DFT results

[PBEsol+DMFT] Co3Ge (I4/mmm): largest lasting moment of a d shell in the paramagnet = 0.659 μB, largest instantaneous moment of a d shell = 1.541 μB, mass enhancement of the quasiparticles = 1.882
[PBEsol+DMFT] YRuO3 (Pnma), +1.6% biaxial strain in the (010) plane: largest lasting moment of a d shell in the paramagnet = 0.793 μB, largest instantaneous moment of a d shell = 1.417 μB, mass enhancement of the quasiparticles = 3.187
[PBEsol+DMFT] FeCoNiZnN (Pmmm): largest lasting moment of a d shell in the paramagnet = 1.793 μB, largest instantaneous moment of a d shell = 2.293 μB, mass enhancement of the quasiparticles = 3.332
[PBEsol+DMFT] ZrNiP (P6_3/mmc): largest lasting moment of a d shell in the paramagnet = 0.052 μB, largest instantaneous moment of a d shell = 0.986 μB, mass enhancement of the quasiparticles = 1.096
[PBEsol+DMFT] VPtAl2 (P4/mmm): largest lasting moment of a d shell in the paramagnet = 1.144 μB, largest instantaneous moment of a d shell = 2.189 μB, mass enhancement of the quasiparticles = 2.128
[PBEsol+DMFT] SrPbFeNbO6 (F-43m) (remark: not the ground state): largest lasting moment of a d shell in the paramagnet = 4.671 μB, largest instantaneous moment of a d shell = 4.702 μB
[PBEsol+DMFT] MoGeSi (P-62m): largest lasting moment of a d shell in the paramagnet = 0.169 μB, largest instantaneous moment of a d shell = 1.743 μB, mass enhancement of the quasiparticles = 1.098
[PBEsol+DMFT] MgRuCoSi (F-43m): largest lasting moment of a d shell in the paramagnet = 0.121 μB, largest instantaneous moment of a d shell = 1.340 μB, mass enhancement of the quasiparticles = 1.267